Simulation summary

an extra H atom in amorphous W36Si14N50, mean over cells
functional: DFT (r2SCAN)
remark: not checked against measurements; a site's energy may be too low, if the glass itself settled; a learned potential made the glass
zero-point correction to the solution energy at the most stable site from H₂ gas: 0.14 eV
ZPE correction to the diffusion activation energy: -0.09 eV

ZrSiO₄ in I4₁/amd, vacancy-assisted diffusion of substitutional C on O sites, path: the lowest for long-range travel, charge -2
functional: DFT (r2SCAN)
remark: not checked against measurements
barrier height for migration: 4.00 eV
ΔV_m (> 0 if the migration barrier rises under compression): -10.6 Å3
dE_m/dε for in-plane biaxial strain, (001) plane (ε > 0 in tension): 363 meV/%
strain coefficient of the migration energy under uniaxial tension along [100]: 174 meV/%

GaAs in F-43m, Se on As's site at the Ga core of the Lomer edge dislocation, Burgers vector 1/2⟨110⟩, line along ⟨110⟩, glide plane (001), core structure: 5/7 ring, one defect per 16.0 Å of line
functional: DFT (r2SCAN)
remark: this method missed its lab check in Si; includes the potential of a charged line, which depends on the cell; the crystal between the cell's cores is strongly sheared
defect–dislocation binding energy at E_F = E_V + 0.24 eV, positive for attraction: 0.83 eV
defect–dislocation binding energy at E_F = E_V + 0.37 eV, positive for attraction: 0.83 eV

NH-terminated TiN(111) with NH at every N site of the next layer, reaction N-H* + ZrCp(NMe2)3 → N-Zr(C5H5)(NMe2)2* + HNMe2 (first ligand exchange), slab model with a 0.93 nm² lateral cell
functional: RPBE//r²SCAN+rVV10
remark: not checked against measurements; includes a rearrangement after desorption
desorption energy E_des (gaseous product): -1.96 eV

o-HfO₂ (Pca21) with 12.5 cation % Y filled layer by layer into adjacent cation planes stacked along [001] and compensating vacancies at 3.12% of the O positions, polar–spacer layer exchange pathway, uniform ferroelectric switching in a Hf₂₈Y₄O₆₂ supercell at zero stress
functional: r²SCAN+rVV10
remark: this method missed its lab check; a more distorted form of the stress-free polar phase is lower; real films switch at far lower fields
forward intrinsic coercive field (maximum-slope estimate from the switching path): 9.6 MV/cm
intrinsic coercive field from max. dE/dP along the path, backward switching: 7.6 MV/cm

amorphous In-Ga-Zn-O (In:Ga:Zn = 3:1:2), In atom (bonded to 6 O; 3.75 Å from the defect) at an O vacancy holding two H (charge 0; as two H on metals; the missing O was bonded to 2 In, 1 Ga and 1 Zn; nearest metals In at 2.0 Å, In at 2.2 Å, Ga at 2.3 Å, Zn at 2.8 Å and Ga at 3.3 Å)
functional: DFT (r2SCAN)
remark: such values missed their lab check, which had only other elements; a learned potential made the glass; includes a lasting rearrangement of the glass
¹¹⁵In quadrupole coupling C_Q (eQV_zz/h): 355 MHz
η_Q: 0.56

dissociation of adsorbed HN(CH₃)₂ into adsorbed N(CH₃)₂ and H on Pt(111)
functional: RPBE//rev-vdW-DF2
activation energy from the adsorbed reactant: 1.27 eV
apparent activation barrier, referenced to the gas-phase reactant: 0.78 eV

InGaZnO4 (R3m) with B on 11.1% of the Ga sites (1.4×10²¹ cm⁻³), crystal with Ga and Zn in separate layers, periodic array of neutral dopants, at the undoped r2SCAN lattice, site symmetry m, no spin-orbit coupling
functional: LAK on r²SCAN geometries
remark: not checked against measurements; another form is close in energy, and other methods may prefer it; the valence band edge is ill-defined
calculated in-gap impurity band centroid above the valence band edge: 0.22 eV
calculated lower edge of the in-gap impurity band relative to the VBM: 0.13 eV
calculated E_top − E_VBM for the impurity band in the gap: 0.31 eV
occupancy of the in-gap impurity band: 100 %
weight of the in-gap impurity states on the B site: 0.0 %
degree of localisation of the in-gap impurity band on the atoms neighbouring B: 30 %

NbB₂ in P6/mmm, Mg hopping between interstitial positions
functional: optB86b-vdW on r²SCAN geometries
remark: not checked against measurements
E_m in the (001) plane: 2.55 eV
barrier to long-range 3D migration: 2.84 eV
highest saddle-point energy along the Mg diffusion path relative to bulk Mg: 11.97 eV
energy cost of the true interstitial over the most stable form, where it replaces a host atom on its site: 2.39 eV
activation energy for migration as a true interstitial, with no stop on a host atom's site: 0.17 eV

amorphous Ga-Zn oxide (Ga:Zn = 2:1), 12 non-hydroxyl O atoms (those within 4 Å of the defect) at interstitial H (charge -1; as a hydroxyl; nearest metals Ga at 2.4 Å, Zn at 2.7 Å, Ga at 2.8 Å, Ga at 3.0 Å and Ga at 3.0 Å)
functional: DFT (r2SCAN)
remark: not checked against measurements; a learned potential made the glass; metals trap two of the electrons; without the cell's charged background, about 0.2 eV higher per unit of positive charge
average defect-induced change in the initial-state O 1s binding energy of the same atoms: -0.12 eV

elementary step COH* → OH* + C* on the Al/Cu-terminated (101) surface of θ-CuAl₂
functional: harmonic transition-state theory on r²SCAN+rVV10//rev-vdW-DF2
remark: the same calculation in rev-vdW-DF2 missed its lab check on barriers; the surface itself rearranges; a lower minimum than the products' lies just after the saddle
base-10 logarithm of the per-site reverse rate constant in s⁻¹ at 300 °C and unit coverages: -3.8

amorphous In-Ga-Zn-O (In:Ga:Zn = 1:3:6), In atom (with a share of the trapped electrons; neighbours O at 2.14, 2.18 and 2.23 Å; nearest metal Ga at 2.65 Å; 2.83 Å from the defect) at interstitial H (charge -1; as a hydroxyl; nearest metals Zn at 2.6 Å, Zn at 2.6 Å, Zn at 2.6 Å, Ga at 2.7 Å and Zn at 2.7 Å)
functional: LAK ΔSCF on r²SCAN geometries
remark: not checked against measurements; a learned potential made the glass; metals trap two of the electrons, and in HSE06 such forms are almost never as stable as charge +1; includes a lasting rearrangement of the glass; without the cell's charged background, about 0.2 eV higher per unit of positive charge
In 3d core-level shift (CLS) from the mean In binding energy in the pristine film: -0.13 eV